Simulation summary

compound & case & theory & remark & result \\
\hline
Ga vacancy near the SiO2 interface on both polar faces of GaN & d = 3.9 Å from interface 2 into GaN, (000-1) N-face of GaN abutting SiO2, NN: 4 N & r²SCAN & one site in one model; a metastable level in HSE06; the defect moves or rebonds away from this site; the same calculation in HSE06 missed its lab check & thermodynamic charge transition level ε(+1/0) referenced to the GaN valence band maximum 0.07 eV \\
O vacancy decorated with 2 H atoms in the interfacial region of Al2O3 on GaN(0001) & 4.8 Å deep in a-Al2O3 on Ga-face GaN (0001), interface 1 & TASK & one site in one model; the same calculation in HSE06 missed its lab check & thermodynamic charge transition level ε(+2/0) referenced to the GaN valence band maximum 2.08 eV \\
Ga dangling bond (backed by three N) with added NH2 near the interface of Al2SiO5 on GaN(0001) & 0.8 Å deep in GaN, interface 1, Ga-face (0001) GaN/Al2SiO5 & TASK & one site in one model; one charge is only metastable; a lower structure may be missing; the passivant also bonds to other atoms; its depth differs with its charge; the same calculation in HSE06 missed its lab check & thermodynamic charge transition level ε(+2/0) referenced to the GaN valence band maximum -0.01 eV; thermodynamic charge transition level ε(+1/0) referenced to the GaN valence band maximum -0.22 eV \\
Al vacancy near the interface of Al0.25Ga0.75N strained in-plane to the GaN(0001) lattice & in Al0.25Ga0.75N, 1.6 Å from interface 1 (GaN (0001), Ga face, against Al0.25Ga0.75N), 4 N first neighbours & HSE06 & one site in one model; the defect moves or rebonds away from this site; this method missed its lab check & thermodynamic charge transition level ε(+4/+3) referenced to the GaN valence band maximum 0.03 eV; CTL (+4/+3) depth below the GaN CBM 3.18 eV; thermodynamic charge transition level ε(+4/+3) referenced to the Al0.25Ga0.75N valence band maximum 0.23 eV; CTL (+4/+3) depth below the Al0.25Ga0.75N CBM 3.48 eV; thermodynamic charge transition level ε(+3/0) referenced to the GaN valence band maximum 0.89 eV; CTL (+3/0) depth below the GaN CBM 2.32 eV \\
Zn replacing Ga near the interface of Si3N4 on the polar GaN surfaces & 3.5 Å deep in GaN, interface 1, Ga-face (0001) GaN/Si3N4 & HSE06 & one site in one model; this method missed its lab check & thermodynamic charge transition level ε(0/-1) referenced to the GaN valence band maximum 0.54 eV \\
V_Ga near the HfO2/(0001)-oriented GaN interface & 6.1 Å inside GaN from its Ga-polar (0001) interface with HfO2 (interface 1), bonded to 4 N & r²SCAN & one site in one model; the same calculation in HSE06 missed its lab check & thermodynamic charge transition level ε(0/-1) referenced to the GaN valence band maximum 0.88 eV \\
an N vacancy near the interface of pseudomorphic Al0.5Ga0.5N on GaN(0001) & 1.5 Å into the Al0.5Ga0.5N from interface 2, the N face, (000-1), of GaN against Al0.5Ga0.5N, at a site bonded to 2 Al + 2 Ga & TASK & one site in one model; the same calculation in HSE06 missed its lab check & thermodynamic charge transition level ε(+1/0) referenced to the GaN valence band maximum 2.77 eV; thermodynamic charge transition level ε(0/-1) referenced to the GaN valence band maximum 3.06 eV \\